Computed values

| Compound | System | Method | Remark | Shortest O–Hf bond [Å] | Largest bond length d(O–Hf) [Å] | O(surface)-Si(adsorbate) bond distance [Å] |
|---|---|---|---|---|---|---|
| hydroxylated m-HfO₂(-111) slab with 2.3 singly coordinated and 2.3 bridge-bonded OH groups per nm² of surface | surface O atom (bonded to 3 Hf, and to Si of the adsorbate; 1.0 Å below the adsorbate-free surface's top heavy atom) beside reacted SiBr4 (split into Br3Si (on Hf and O) and Br (on Hf)), adsorption density 0.76 nm⁻² | r2SCAN+rVV10 | other products may be lower | 2.31 | 2.40 | 1.75 |